r2SCAN run on Re at the coincidence interface of Cu(111) with β-Si3N4(0001), substituting on the most compressed Cu site, one solute atom per 0.50 nm², matched at 9:1 surface cells, rotated by 0°, Si3N4 strained by -0.3% and -0.3% (remark: not checked against measurements; an idealized interface, with no sites tried inside the Si3N4) finished: energy change on moving the solute from a substitutional site in bulk Cu to the segregation site = 0.01 eV